DFT results

amorphous In-Ga-Zn oxide (In:Ga:Zn = 1:3:2), O atom (bonded to 2 Ga and 1 Zn; 2.90 Å from the defect) at an O vacancy (charge 0; the missing O was bonded to 2 Ga and 1 Zn; nearest metals Ga at 1.5 Å, Ga at 1.5 Å, Zn at 2.0 Å, Ga at 2.9 Å and Zn at 3.5 Å) | r2SCAN (remark: not checked against measurements; a learned potential made the glass; with the core hole its sign may differ) | initial-state ΔBE(O 1s) vs. the O mean in the defect-free film: 0.08 eV | defect-induced initial-state shift in the O 1s binding energy of the same atom: 0.12 eV
OH-terminated amorphous InGaZnO$_4$ (6.9 OH nm⁻²), band of the Ga-O stretch of OH bonded to Ga (mixed with the rock of CH3 bonded to Ga; the higher in wavenumber of 2 such; one mode per cell) at the reacting site before the step O-GaMe2* + H2O → O-GaMe(OH)* + CH4 (earlier: GaMe3 binds at O-H and loses Me as CH4), computational cell 1.2 nm² in area | PBEsol (remark: not checked against measurements; one small patch, and a learned potential made the glass; noisy force constants; rough, from few k-points) | I$_{IR}$ per cell (in-plane, x + y): 99 km/mol
C_i near the Al$_2$O$_3$/4H-SiC(0001) interface, interface 2 of Al$_2$O$_3$ on C-face 4H-SiC (000$\bar{1}$), 5.4 Å into the 4H-SiC, coordinated by 1 C and 2 Si in charge state +2 and by 4 Si in charge state -2 | TASK (remark: one site in one model; its depth differs with its charge; the same calculation in HSE06 missed its lab check) | disproportionation energy U_eff for 2 D^q → D^(q+1) + D^(q−1), q = +1: 0.66 eV | disproportionation energy U_eff for 2 D^q → D^(q+1) + D^(q−1), q = 0: 0.94 eV
SiH2Cl2 adsorbed on fluorinated rutile GeO2(110), with 5.6 terminal F and 5.6 bridging F per nm², coverage 0.93 per nm², reacted: split into SiHFCl2 (with F from the surface, unbound) and H (on Ge), 1 Si-H bond opened | rev-vdW-DF2//r2SCAN+rVV10 (remark: not checked against measurements; depends on the slab's thickness; other products may be lower) | reactive chemisorption energy, gas-phase reference (negative = exothermic): -1.25 eV
4H-SiC, silicon-site vanadium, 4H polytype, charge -1, spin 1, on the quasi-cubic site of Si, about C3v symmetry, nucleus: Si with 4 C at 1.85 to 1.91 Å, 3.05 Å from the atom with the most spin, mean of 3 alike | DD-PBE0 on HSE06 geometries | net spin within the atom's Voronoi cell: 0.008 electrons
the reaction Ni(CH3C(O)CHC(CH2)O)* → Ni* + CH3C(O)CHC(CH2)O* on Al-terminated NiAl(100) | harmonic transition-state theory on optB88-vdW//rev-vdW-DF2 (remark: the same calculation in rev-vdW-DF2 missed its lab check on barriers) | log10(k$_f$/s⁻¹) at 200 °C: 3.5 | log10(k$_f$/s⁻¹) at 300 °C: 5.1 | log10(k$_f$/s⁻¹) at 400 °C: 6.2 | log10 k$_b$ (s⁻¹ per site, unit coverages) at 300 °C: 1.4
clean AlN(10$\bar{1}$0) surface with an adsorbed Re_4 cluster, unreacted with the surface | HSE06+D3(BJ)//r2SCAN+rVV10 (remark: the same calculation in r2SCAN+rVV10 missed its lab check) | relative energy of the upright or heaped isomer with respect to the flat-lying isomer: 0.87 eV
a C vacancy near the interface of SiO2 on 4H-SiC(1-100), 2.0 Å into the 4H-SiC from interface 1, at a site bonded to 4 Si | HSE06 (remark: one site in one model; this method missed its lab check) | disproportionation energy U_eff for 2 D^q → D^(q+1) + D^(q−1), q = -1: -0.01 eV
free-standing ($\bar{1}$11) slab of monoclinic (P21/c) ZrO$_2$ with 6 cation layers, with 2 H2O taken up on each face, doped with 1 La for Zr and 1 interstitial H per 44 Å² cell, dopants in the second cation layer | r2SCAN+rVV10 (remark: not checked against measurements; sensitive to the arrangement of H) | change in vacuum-level offset upon doping (face nearer the dopants minus far face): -0.24 eV
Hf1 O4 Si1 (I4$_1$/amd), interstitial hydrogen next to oxygen-site fluorine, charge +1, spin 1/2, about C1 symmetry, nucleus: O with 1 Si at 1.64 Å and 2 Hf at 2.14 to 2.27 Å, 2.19 Å from the atom with the most spin | r2SCAN on HSE06 geometries (remark: this charge is never the stable one; in a test radical the isotropic part was over 25% off the all-electron value) | isotropic part of the ¹⁷O hyperfine tensor: -26.8 MHz | anisotropic ¹⁷O hyperfine coupling constant b (A∥ = a + 2b): -7.94 MHz
polar o-phase ZrO$_2$ with Ce replacing 12.5% of the cations plane by plane, in adjacent cation planes normal to its a axis, zero external stress, Zr$_{28}$Ce$_4$O$_{64}$ periodic cell, one domain, index 1 for the long axis and 3 for the polar axis, pointing along P relative to fluorite | PBEsol (remark: not checked against measurements) | d$_{33}$: -4.2 pm/V | d$_{31}$: -1.5 pm/V | d$_{32}$: -3.5 pm/V | d$_{15}$: -2.5 pm/V | d$_{24}$: 10.0 pm/V | d33,f (clamped film, along c): -5.90 pm/V
ferroelectric orthorhombic HfO$_2$, hafnium-site magnesium next to oxygen-site carbon, charge +1, spin 1/2, on the O site with 3 Hf at a mean 2.10 Å, about C1 symmetry, nucleus: Hf with 7 O at 2.10 to 2.29 Å, 2.99 Å from the atom with the most spin | r2SCAN on HSE06 geometries (remark: the electron may be partly the host's own) | net spin within the atom's Voronoi cell: 0.012 electrons
amorphous-phase As$_2$Se$_3$, reaction Se-Se + HF → Se-F + H-Se of one molecule with one Se-Se bond, at one 2.35 Å bond picked for a low transition state, for a low product and as typical, with the attacked Se bonded to 1 Se and 1 As, and the leaving Se to 1 Se and 1 As at an angle of 101° to the bond | rev-vdW-DF2 on r2SCAN+rVV10 geometries (remark: the same calculation in r2SCAN+rVV10 missed its lab check on reaction energies; a learned potential made the glass; other bonds change too; the attacked bond doesn't fully break) | ΔE$_r$ with respect to the isolated gas molecule and the empty glass host (exothermic if < 0): 0.86 eV
amorphous In-Ga-Zn oxide (In:Ga:Zn = 1:1:2), O atom (bonded to 2 In and 2 Zn; 3.44 Å from the defect) at an O vacancy (charge +2; the missing O was bonded to 2 In and 1 Ga; nearest metals In at 2.3 Å, In at 2.3 Å, Ga at 3.2 Å, Ga at 3.3 Å and Ga at 3.3 Å) | HSE06 on r2SCAN geometries (remark: such values missed their lab check; a learned potential made the glass; includes a lasting rearrangement of the glass) | ¹⁷O NMR quadrupolar coupling parameter C_Q: -2.42 MHz
single H atom on the (100) facet of CoSi terminated by both Co and Si, precovered with 10.2 H per square nanometre, slab area 1.56 × 10⁻¹⁴ cm² per cell | RPBE//rev-vdW-DF2 (remark: the same calculation in rev-vdW-DF2 missed its lab check on clean surfaces) | formation energy with H$_2$(g) as the reference state: 0.15 eV
α-cristobalite SiO$_2$(101) with a single-silanol density of 4.9 nm⁻², reaction O-SiH(OH)2* + H2O → O-Si(OH)3* + H2 (co-reactant's ligand exchange; following O-H* + SiH(NMe2)3 → O-SiH(NMe2)2* + HNMe2 and then O-SiH(NMe2)2* + H2O → O-SiH(NMe2)(OH)* + HNMe2 and then O-SiH(NMe2)(OH)* + H2O → O-SiH(OH)2* + HNMe2; the grafted Si is bonded to one O of the surface), simulation box cross-sectional area: 1.63 nm2 | rev-vdW-DF2//r2SCAN+rVV10 (remark: r2SCAN+rVV10 missed its lab check on barriers; a higher saddle may lie on the way) | energy barrier relative to the adsorbed reactants: 1.74 eV | barrier height measured from the separated reactants: 1.03 eV | reverse activation barrier E$_a$,r with respect to the adsorbed products: 1.96 eV